DFT results

[PET-OMat-S (machine-learned potential)] ordered ScPt5Si0.5Ge0.5 [I4/mmm, tetragonal]: formation energy = -0.86 eV per atom
[MACE-MPA-0 (machine-learned potential)] hexagonal YGaO3 [P6_3cm, hexagonal]: formation energy = -2.89 eV per atom
[r2SCAN+SOC] Ta3V3Rh2 [R32, rhombohedral] (remark: doubtful: it includes the strain energy of another functional's geometry): formation energy = -0.34 eV per atom
[PET-OMAD-S (machine-learned potential)] TaRuAu [I4mm, tetragonal]: formation energy = -0.18 eV per atom
[PET-OMat-S (machine-learned potential)] W4Ta3Mo9 [Pm-3m, cubic]: formation energy = -0.11 eV per atom
[DFT-LDA] Ti6AlSnC2 [Fm-3m]: formation energy = -0.67 eV per atom
[DFT-LDA] TiPtGe2 [Pmc2_1, orthorhombic] (remark: doubtful: it includes the strain energy of another functional's geometry): formation energy = -0.49 eV per atom
[r2SCAN meta-GGA] CaAgP [P-62m, hexagonal]: formation energy = -0.87 eV per atom